Compound & Symmetry & Method & Remark & Energy relative to the P-3m1 structure [meV/atom] \\
\hline
Ge3Sn4 & R3c & SCAN & doubtful: it includes the strain energy of another functional's geometry & 29.79 \\